Calculated properties

[LDA] wurtzite-type Al0.75Sc0.25N with yttrium substituted on 8.33% of the cation sites, (0001) film, -1% epitaxial strain, one Al32Sc12Y4N48 SQS supercell (remark: not checked against measurements): stiffened longitudinal acoustic velocity along c = 8.62 km s⁻¹
[LDA] wurtzite-type AlN with gadolinium substituted on 16.7% of the cation sites, (0001) film, -1% epitaxial strain, one Al40Gd8N48 SQS supercell (remark: not checked against measurements): stiffened longitudinal acoustic velocity along c = 8.42 km s⁻¹
[PBEsol] wurtzite Al0.75Sc0.25N doped with Ge (12.5% of cation sites), charge-compensated by cation vacancies (4.17% of cation sites), fully relaxed, single Al28Sc12Ge6N48 SQS: stiffened longitudinal acoustic velocity along c = 8.33 km s⁻¹
[PBEsol] wurtzite Zn0.67Mg0.33O doped with Ga (12.5% of cation sites), charge-compensated by cation vacancies (6.25% of cation sites), fully relaxed, single Zn23Mg16Ga6O48 SQS (remark: not checked against measurements): stiffened longitudinal acoustic velocity along c = 6.03 km s⁻¹
[LDA] wurtzite AlN doped with Zr (6.25% of cation sites), charge-compensated by cation vacancies (2.08% of cation sites), (0001) film, -1% epitaxial strain, one Al44Zr3N48 SQS supercell (remark: not checked against measurements): stiffened longitudinal acoustic velocity along c = 10.18 km s⁻¹
[LDA] wurtzite GaN with In on 8.33% of the cation sites, (0001) film at +1% biaxial strain, one quasi-random Ga44In4N48 cell (remark: not checked against measurements): stiffened longitudinal acoustic velocity along c = 7.73 km s⁻¹
[LDA] Ga and Y co-doped wurtzite AlN (12.5% and 12.5% of cation sites, respectively), fully relaxed, single Al36Ga6Y6N48 SQS: stiffened longitudinal acoustic velocity along c = 9.00 km s⁻¹
[r²SCAN+rVV10] Be and Ti co-doped wurtzite AlN (25% and 25% of cation sites, respectively), fully relaxed, single Al24Be12Ti12N48 SQS (remark: linear only in small strains): stiffened longitudinal acoustic velocity along c = 8.35 km s⁻¹